Computed values

At the transition-state theory on optB88-vdW//r2SCAN+rVV10 (no better than guessing on published processes) level, the initial uptake of tricarbonyl(trimethylenemethane)ruthenium after the inhibitor aniline (100 Pa; a full layer wherever it stays) on clean Ru(0001) surface versus an a-Al₂O₃ surface with 7.2 OH groups per nm² (precursor pressure at the surface 10 Pa) (remark: r2SCAN+rVV10 missed its lab check on sticking probabilities; first steps on ideal surfaces, not a film's selectivity; one patch of a glass that a learned potential made; the limits are for a further step that takes 1 s or no time; the slab has a lower form; this approach missed its lab check on selectivity; uptake on Ru(0001) may be too high) shows a lower bound on log10(r_uptake on Ru(0001) / r_uptake on Al₂O₃) at 150 °C of 6.6 and an orders of magnitude by which uptake on Ru(0001) is faster than on Al₂O₃ at 150 °C, upper limit of 9.9.